Relaxed structures from a DFT study of Hf(NH3)Cl adsorbed on Hf/N-terminated HfN(100)

They can include metastable forms and reference structures, such as a clean host or a free molecule. Learned potentials proposed many of the starting structures, and made any amorphous part.

A slab (ClH3Hf41N41, net moment 1 μB), relaxed in rev-vdW-DF2 with the first 40 atoms held:
86
Lattice="10.1277 0 0 0 10.1277 0 0 0 25" pbc="T T F"
N 0.01 0 6
Hf 5.074 0 6
N 3.048 1.013 6
Hf 8.112 1.013 6
Hf 1.023 2.026 6
N 6.087 2.026 6
Hf 4.061 3.038 6
N 9.125 3.038 6
N 2.035 4.051 6
Hf 7.099 4.051 6
Hf 0.01 5.064 6
N 5.074 5.064 6
Hf 3.048 6.077 6
N 8.112 6.077 6
N 1.023 7.089 6
Hf 6.087 7.089 6
N 4.061 8.102 6
Hf 9.125 8.102 6
Hf 2.035 9.115 6
N 7.099 9.115 6
Hf 0.01 0 8.265
N 5.074 0 8.265
Hf 3.048 1.013 8.265
N 8.112 1.013 8.265
N 1.023 2.026 8.265
Hf 6.087 2.026 8.265
N 4.061 3.038 8.265
Hf 9.125 3.038 8.265
Hf 2.035 4.051 8.265
N 7.099 4.051 8.265
N 0.01 5.064 8.265
Hf 5.074 5.064 8.265
N 3.048 6.077 8.265
Hf 8.112 6.077 8.265
Hf 1.023 7.089 8.265
N 6.087 7.089 8.265
Hf 4.061 8.102 8.265
N 9.125 8.102 8.265
N 2.035 9.115 8.265
Hf 7.099 9.115 8.265
Hf 8.116 0.992 10.52
Hf 1.017 2.015 10.523
Hf 4.062 3.034 10.523
Hf 7.106 4.062 10.518
Hf 0.003 5.088 10.523
Hf 3.03 6.084 10.525
Hf 6.11 7.097 10.518
Hf 2.011 9.111 10.522
Hf 5.086 10.124 10.523
N 0.006 0 10.575
N 3.047 1.006 10.557
N 6.093 2.027 10.557
N 9.125 3.04 10.564
N 2.03 4.05 10.556
N 5.07 5.071 10.558
N 8.114 6.078 10.575
N 1.024 7.092 10.556
N 4.061 8.102 10.561
Hf 9.129 8.1 10.627
N 7.104 9.112 10.573
Hf 3.06 1.022 12.706
Hf 6.08 2.035 12.707
Hf 9.123 3.04 12.707
Hf 2.041 4.043 12.701
Hf 5.063 5.055 12.702
Hf 4.059 8.102 12.703
Hf 0.027 0.038 12.818
N 5.062 0.004 12.847
N 8.099 1.057 12.784
N 0.02 5.032 12.792
Hf 8.088 6.045 12.817
N 3.076 6.064 12.816
Hf 1.06 7.069 12.81
N 6.044 7.072 12.781
N 9.128 8.101 12.798
N 2.067 9.129 12.791
Hf 7.058 9.139 12.818
N 1.024 2.035 12.857
N 4.058 3.039 12.85
N 7.095 4.045 12.855
Hf 9.096 8.119 14.905
Cl 1.139 7.037 15.497
N 8.376 8.491 17.125
H 7.463 8.036 17.245
H 8.225 9.5 17.244
H 8.995 8.169 17.879

A slab (ClH3Hf41N41, net moment 1 μB), relaxed in rev-vdW-DF2 with the first 40 atoms held:
86
Lattice="10.1277 0 0 0 10.1277 0 0 0 25" pbc="T T F"
N 0.01 0 6
Hf 5.074 0 6
N 3.048 1.013 6
Hf 8.112 1.013 6
Hf 1.023 2.026 6
N 6.087 2.026 6
Hf 4.061 3.038 6
N 9.125 3.038 6
N 2.035 4.051 6
Hf 7.099 4.051 6
Hf 0.01 5.064 6
N 5.074 5.064 6
Hf 3.048 6.077 6
N 8.112 6.077 6
N 1.023 7.089 6
Hf 6.087 7.089 6
N 4.061 8.102 6
Hf 9.125 8.102 6
Hf 2.035 9.115 6
N 7.099 9.115 6
Hf 0.01 0 8.265
N 5.074 0 8.265
Hf 3.048 1.013 8.265
N 8.112 1.013 8.265
N 1.023 2.026 8.265
Hf 6.087 2.026 8.265
N 4.061 3.038 8.265
Hf 9.125 3.038 8.265
Hf 2.035 4.051 8.265
N 7.099 4.051 8.265
N 0.01 5.064 8.265
Hf 5.074 5.064 8.265
N 3.048 6.077 8.265
Hf 8.112 6.077 8.265
Hf 1.023 7.089 8.265
N 6.087 7.089 8.265
Hf 4.061 8.102 8.265
N 9.125 8.102 8.265
N 2.035 9.115 8.265
Hf 7.099 9.115 8.265
Hf 8.12 0.989 10.522
Hf 1.016 2.015 10.518
Hf 4.06 3.042 10.523
Hf 7.105 4.062 10.523
Hf 0.006 5.085 10.52
Hf 3.037 6.08 10.523
Hf 6.111 7.094 10.522
Hf 2.012 9.107 10.518
Hf 5.092 10.12 10.525
N 3.052 1.006 10.558
N 6.092 2.027 10.556
N 9.125 3.037 10.564
N 2.029 4.049 10.557
N 5.075 5.071 10.557
N 8.117 6.077 10.575
N 1.018 7.093 10.573
N 4.061 8.102 10.56
Hf 9.121 8.104 10.627
N 7.099 9.112 10.556
N 0.008 10.126 10.575
Hf 3.06 1.022 12.702
Hf 6.081 2.034 12.701
Hf 9.127 3.036 12.707
Hf 2.043 4.042 12.707
Hf 5.063 5.055 12.706
Hf 4.063 8.102 12.703
Hf 0.035 0.032 12.817
N 5.046 0.013 12.816
N 8.102 1.045 12.792
N 0.023 5.019 12.784
Hf 8.095 6.039 12.818
N 3.06 6.072 12.847
Hf 1.065 7.064 12.818
N 6.056 7.076 12.791
N 9.122 8.103 12.798
N 2.079 9.132 12.781
Hf 7.062 9.136 12.809
N 1.027 2.032 12.855
N 4.064 3.037 12.85
N 7.098 4.042 12.857
Hf 9.156 8.086 14.905
Cl 6.986 9.167 15.497
N 9.912 7.718 17.113
H 10.05 6.707 17.234
H 0.707 8.159 17.206
H 9.318 8.053 17.881

A slab (ClH3Hf41N41, net moment 1 μB), relaxed in rev-vdW-DF2 with the first 40 atoms held:
86
Lattice="10.1277 0 0 0 10.1277 0 0 0 25" pbc="T T F"
N 0.01 0 6
Hf 5.074 0 6
N 3.048 1.013 6
Hf 8.112 1.013 6
Hf 1.023 2.026 6
N 6.087 2.026 6
Hf 4.061 3.038 6
N 9.125 3.038 6
N 2.035 4.051 6
Hf 7.099 4.051 6
Hf 0.01 5.064 6
N 5.074 5.064 6
Hf 3.048 6.077 6
N 8.112 6.077 6
N 1.023 7.089 6
Hf 6.087 7.089 6
N 4.061 8.102 6
Hf 9.125 8.102 6
Hf 2.035 9.115 6
N 7.099 9.115 6
Hf 0.01 0 8.265
N 5.074 0 8.265
Hf 3.048 1.013 8.265
N 8.112 1.013 8.265
N 1.023 2.026 8.265
Hf 6.087 2.026 8.265
N 4.061 3.038 8.265
Hf 9.125 3.038 8.265
Hf 2.035 4.051 8.265
N 7.099 4.051 8.265
N 0.01 5.064 8.265
Hf 5.074 5.064 8.265
N 3.048 6.077 8.265
Hf 8.112 6.077 8.265
Hf 1.023 7.089 8.265
N 6.087 7.089 8.265
Hf 4.061 8.102 8.265
N 9.125 8.102 8.265
N 2.035 9.115 8.265
Hf 7.099 9.115 8.265
Hf 5.095 0.004 10.52
Hf 0.999 2.018 10.523
Hf 4.072 3.033 10.522
Hf 7.104 4.027 10.522
Hf 0.003 5.046 10.525
Hf 3.053 6.078 10.523
Hf 6.09 7.101 10.523
Hf 9.117 8.125 10.518
Hf 2.025 9.121 10.518
N 0.009 0.002 10.575
N 3.047 1.013 10.564
Hf 8.114 1.016 10.628
N 6.087 2.021 10.575
N 9.122 3.039 10.556
N 2.037 4.046 10.556
N 5.081 5.063 10.557
N 8.112 6.076 10.56
N 1.016 7.085 10.558
N 4.059 8.109 10.557
N 7.103 9.119 10.573
Hf 3.046 1.011 12.707
Hf 2.044 4.057 12.701
Hf 5.065 5.075 12.706
Hf 8.113 6.075 12.703
Hf 1.032 7.078 12.702
Hf 4.052 8.095 12.707
N 8.114 1.015 12.798
N 1.055 2.036 12.793
Hf 6.049 2.042 12.819
Hf 9.146 3.076 12.809
N 7.086 4.082 12.791
N 0.023 5.091 12.816
N 6.082 7.078 12.847
N 9.143 8.059 12.781
Hf 7.075 9.073 12.818
Hf 0.042 10.103 12.817
N 5.029 10.114 12.784
N 4.052 3.04 12.857
N 3.047 6.074 12.85
N 2.042 9.111 12.855
Hf 8.093 0.984 14.905
Cl 9.174 3.154 15.497
N 7.689 0.265 17.119
H 6.673 0.164 17.231
H 8.098 9.458 17.235
H 8.036 0.862 17.88

A slab (ClH3Hf41N41, net moment 1 μB), relaxed in rev-vdW-DF2 with the first 40 atoms held:
86
Lattice="10.1277 0 0 0 10.1277 0 0 0 25" pbc="T T F"
N 0.01 0 6
Hf 5.074 0 6
N 3.048 1.013 6
Hf 8.112 1.013 6
Hf 1.023 2.026 6
N 6.087 2.026 6
Hf 4.061 3.038 6
N 9.125 3.038 6
N 2.035 4.051 6
Hf 7.099 4.051 6
Hf 0.01 5.064 6
N 5.074 5.064 6
Hf 3.048 6.077 6
N 8.112 6.077 6
N 1.023 7.089 6
Hf 6.087 7.089 6
N 4.061 8.102 6
Hf 9.125 8.102 6
Hf 2.035 9.115 6
N 7.099 9.115 6
Hf 0.01 0 8.265
N 5.074 0 8.265
Hf 3.048 1.013 8.265
N 8.112 1.013 8.265
N 1.023 2.026 8.265
Hf 6.087 2.026 8.265
N 4.061 3.038 8.265
Hf 9.125 3.038 8.265
Hf 2.035 4.051 8.265
N 7.099 4.051 8.265
N 0.01 5.064 8.265
Hf 5.074 5.064 8.265
N 3.048 6.077 8.265
Hf 8.112 6.077 8.265
Hf 1.023 7.089 8.265
N 6.087 7.089 8.265
Hf 4.061 8.102 8.265
N 9.125 8.102 8.265
N 2.035 9.115 8.265
Hf 7.099 9.115 8.265
Hf 8.116 0.992 10.52
Hf 1.017 2.015 10.523
Hf 4.062 3.034 10.523
Hf 7.106 4.062 10.518
Hf 0.003 5.088 10.523
Hf 3.03 6.084 10.525
Hf 6.11 7.097 10.518
Hf 2.011 9.111 10.522
Hf 5.086 10.124 10.523
N 0.006 0 10.575
N 3.047 1.006 10.557
N 6.093 2.027 10.557
N 9.125 3.04 10.564
N 2.03 4.05 10.556
N 5.07 5.07 10.558
N 8.114 6.078 10.575
N 1.024 7.092 10.556
N 4.061 8.102 10.561
Hf 9.129 8.1 10.627
N 7.104 9.112 10.573
Hf 3.059 1.022 12.706
Hf 6.08 2.035 12.707
Hf 9.123 3.04 12.707
Hf 2.041 4.043 12.701
Hf 5.062 5.055 12.702
Hf 4.059 8.102 12.703
Hf 0.027 0.038 12.818
N 5.062 0.004 12.847
N 8.099 1.057 12.784
N 0.02 5.032 12.793
Hf 8.088 6.045 12.817
N 3.076 6.064 12.816
Hf 1.06 7.068 12.809
N 6.043 7.072 12.781
N 9.128 8.101 12.798
N 2.067 9.129 12.791
Hf 7.058 9.14 12.818
N 1.024 2.034 12.857
N 4.058 3.039 12.85
N 7.095 4.045 12.855
Hf 9.095 8.119 14.905
Cl 1.137 7.038 15.497
N 8.354 8.495 17.117
H 7.416 8.087 17.21
H 8.254 9.509 17.247
H 8.938 8.131 17.88
